Simulation summary

BaAuSn [No. 194], +1.5% (11-20) biaxial strain, out-of-plane dimension fixed; r²SCAN; ⟨dNN⟩ 3.067 angstrom; minimum distance from Ba to its nearest neighbors 3.722 angstrom; longest Ba bond length in the first coordination shell 3.767 angstrom
ScBa2TaO6 [Amm2], on the lattice of ScPb2TaO6; r²SCAN; ⟨dNN⟩ 2.134 angstrom; average Ba-site bond length (3 nearest neighbors) 2.773 angstrom
CaSe3 [Aea2], on the lattice of CaS3; r²SCAN; ⟨dNN⟩ 2.481 angstrom; mean radius of the first coordination shell around the selenium site 2.339 angstrom
Ag3SbSe3 [R3c], on the lattice of Ag3SbS3; HSE06; ⟨dNN⟩ 2.542 angstrom; average Se-site bond length (4 nearest neighbors) 2.630 angstrom
ScNbMoGa [No. 99], +1% (110) biaxial strain, out-of-plane dimension fixed; r²SCAN; ⟨dNN⟩ 2.800 angstrom; minimum distance from Mo to its nearest neighbors 2.719 angstrom; longest Mo bond length in the first coordination shell 2.942 angstrom
Mo2TiSe6 [No. 12], lattice parameters set to Zr2TiSe6 values; rVV10; ⟨dNN⟩ 2.599 angstrom; average Mo-site bond length (6 nearest neighbors) 2.676 angstrom
CdAl2S4 [No. 82], lattice parameters set to CdAl2Se4 values; r²SCAN; ⟨dNN⟩ 2.349 angstrom; average S-site bond length (3 nearest neighbors) 2.416 angstrom
LuGaTe3 [No. 36], lattice parameters set to ScGaTe3 values; r2SCAN+D3(BJ); ⟨dNN⟩ 2.668 angstrom; average Lu-site bond length (6 nearest neighbors) 2.972 angstrom
ordered TlCd0.5Zn0.5F3 [No. 225], lattice parameters set to Cs2CdZnF6 values; HSE06; ⟨dNN⟩ 2.307 angstrom; average Tl-site bond length (12 nearest neighbors) 3.089 angstrom
Sc5C3N [No. 186], strained +4.5% in shear between [0001] and [1-100]; r²SCAN; ⟨dNN⟩ 2.138 angstrom; minimum distance from Sc to its nearest neighbors 2.065 angstrom; longest Sc bond length in the first coordination shell 2.313 angstrom
VMo3N4 [No. 187], strained +3.6% in shear between [0001] and [1-100]; r²SCAN; ⟨dNN⟩ 2.087 angstrom; minimum distance from Mo to its nearest neighbors 2.090 angstrom; longest Mo bond length in the first coordination shell 2.281 angstrom
L12 Pt3In [Pm-3m], +3.6% uniaxial strain along [001], other dimensions held; r²SCAN; ⟨dNN⟩ 2.838 angstrom; minimum distance from In to its nearest neighbors 2.838 angstrom; longest In bond length in the first coordination shell 2.890 angstrom
MoHgInF6 [No. 149]; HSE06; ⟨dNN⟩ 2.151 angstrom; a-axis length 6.978 angstrom
MgPt2In [No. 139], +3% (001) biaxial strain, out-of-plane dimension fixed; r²SCAN; ⟨dNN⟩ 2.862 angstrom; minimum distance from Mg to its nearest neighbors 2.862 angstrom; longest Mg bond length in the first coordination shell 3.046 angstrom
HfCuGa [No. 187], lattice parameters set to HfAuGa values; r²SCAN; ⟨dNN⟩ 2.687 angstrom; average Cu-site bond length (3 nearest neighbors) 2.564 angstrom
HfZrSe3Te [P3m1], -2.25% uniaxial strain along [1-100], other dimensions held; r2SCAN+D3(BJ); ⟨dNN⟩ 2.694 angstrom; minimum distance from Se to its nearest neighbors 2.653 angstrom; longest Se bond length in the first coordination shell 2.677 angstrom
τ-MnAl, under uniaxial strain of +1% in the [100] direction, other dimensions fixed; r²SCAN; ⟨dNN⟩ 2.656 angstrom; minimum distance from Mn to its nearest neighbors 2.656 angstrom; longest Mn bond length in the first coordination shell 2.742 angstrom
LaOs2Si2 [No. 139], lattice parameters set to TbOs2Si2 values; PBEsol; ⟨dNN⟩ 2.523 angstrom; average La-site bond length (16 nearest neighbors) 3.167 angstrom
ordered YSc0.5In0.5N2 [No. 99], +2% (001) biaxial strain, out-of-plane dimension fixed; r²SCAN; ⟨dNN⟩ 2.286 angstrom; minimum distance from Sc to its nearest neighbors 2.206 angstrom; longest Sc bond length in the first coordination shell 2.437 angstrom
La2Ge2Se [No. 166], strained +2.25% in shear between [0001] and [11-20]; r²SCAN; ⟨dNN⟩ 2.874 angstrom; minimum distance from La to its nearest neighbors 3.113 angstrom; longest La bond length in the first coordination shell 3.379 angstrom
ordered Ga0.5Al0.5As0.25Sb0.75 [No. 156], +2% (11-20) biaxial strain, out-of-plane dimension fixed; r²SCAN; ⟨dNN⟩ 2.617 angstrom; minimum distance from Al to its nearest neighbors 2.662 angstrom; longest Al bond length in the first coordination shell 2.725 angstrom
cinnabar-type CdTe, under uniaxial strain of +1% in the [1-100] direction, other dimensions fixed; r²SCAN; ⟨dNN⟩ 2.878 angstrom; minimum distance from Cd to its nearest neighbors 2.876 angstrom; longest Cd bond length in the first coordination shell 2.884 angstrom
Zr2MgAl [No. 65], lattice parameters set to Zr2ZnAl values; PBEsol; ⟨dNN⟩ 2.929 angstrom; average Mg-site bond length (12 nearest neighbors) 2.959 angstrom
Co7Ag [No. 225], lattice parameters set to Co7Cu values; r²SCAN; ⟨dNN⟩ 2.488 angstrom; average Ag-site bond length (12 nearest neighbors) 2.488 angstrom